Computed values

Formula & Space group & System & Theory & Cell volume per atom [Å3/atom] \\
\hline
orthorhombic RuAu3 & Cmmm, #65 & - & optB86b-vdW & 16.5 \\
tetragonal VPdNi2Ge2 & P4mm, #99 & under 5 GPa pressure & MS-PBEl & 12.8 \\